[r²SCAN] amorphous InGaZnO₄ (a-InGaZnO₄), Ga atom (bonded to 5 O; to 6 O without the defect; 2.35 Å from the defect) at interstitial H (charge -1; as a hydroxyl; nearest metals Zn at 2.2 Å, Zn at 2.3 Å, Ga at 2.4 Å, In at 2.7 Å and In at 3.0 Å) (remark: not checked against measurements; a learned potential made the glass; it may ionize in a larger cell; metals trap two of the electrons, and in HSE06 such forms are almost never as stable as charge +1; includes a lasting rearrangement of the glass; without the cell's charged background, about 0.2 eV higher per unit of positive charge; with the core hole its sign may differ): initial-state gallium 1s core-electron binding energy minus its mean value in the film without defects = -0.05 eV, initial-state Ga 1s core-level binding energy shift relative to the same atom in the defect-free structure = 0.03 eV